Computed values

Formula & Space group & System & Method & Remark & Result \\
\hline
Cu2InGaO4 & P-3m1, No. 164 & - & r2SCAN & without LO-TO splitting & highest Γ-point phonon frequency 740 cm⁻¹ \\
CaSnO3 & Pm-3m, No. 221 & with the lattice vectors of SrSnO3 & r2SCAN & - & ⟨dNN⟩ 2.202 Å; ⟨d⟩ from the Ca site to its 12 NNs 2.876 Å \\
Ga7AlN8 & P3m1, No. 156 & biaxially strained by -2% in the (0001) plane & PBEsol & - & theoretical band gap 2.1 eV \\
MnSe2 & Pa-3 & - & PBEsol & - & mean atomic volume 16 A^3/atom \\
RuNbO4 & Cmmm, No. 65 & biaxially strained by +2% in the (001) plane & PW91 & - & magnetic moment 0.2 Bohr magnetons per atom \\
Pt5NiSi3 & Amm2, No. 38 & biaxially strained by -1% in the (001) plane & PBEsol & - & mean atomic volume 14 A^3/atom \\
TiSi6C7 & R3m, No. 160 & - & PBEsol & - & average electron effective mass 1.10 m_0 \\
FeSb & P63/mmc, No. 194 & FM spin arrangement & LAK & - & average DOS within approximately ±0.4 eV of the Fermi level 0.954 states/eV per atom; spin polarisation in the vicinity of the Fermi level -59.95 %; maximum spin magnetic moment on a single atom 2.314 μB \\
Cr2SO9 & Cmmm & - & SevenNet-0 (machine-learned potential) & - & bulk modulus B 117 GPa \\
HfTiZr2S8 & C222, No. 21 & biaxially strained by +1.5% in the (100) plane & GFN1-xTB (tight binding) & - & total energy per atom referenced to zero strain 1.768 meV atom⁻¹; average in-plane normal stress (+ tensile, − compressive) 0.823 GPa \\
Al2Ge2Se2S3 & P3m1, No. 156 & - & rev-vdW-DF2 & - & DOS at EF 0.014 states/eV per atom \\
α-W & - & - & RPBE & - & average DOS within approximately ±0.2 eV of the Fermi level 0.453 states/eV per atom; ⟨vF⟩ 8.232 10⁵ m/s \\